{"formula": "AlPtSn", "sg": "F-43m", "xc": "DFT-r2SCAN", "lowest zone-center optical phonon frequency (negative if imaginary) [1/cm]": 166.5}
{"formula": "Au2Al2SeS3", "sg": "Cm", "case": "on the lattice of Au2Ga2SeS3", "xc": "DD-PBE0", "calculated min. direct gap [eV]": 3.489}
{"formula": "S5SeSr6", "sg": "C2/m", "case": "+2.25% biaxial strain in the (001) plane, other dimensions held", "xc": "DFT-PBEsol", "calculated band gap E_g [eV]": 2.27}
{"formula": "Be4S7SeZn4", "sg": "P3m1", "xc": "r²SCAN-L", "calculated band gap E_g [eV]": 3.14}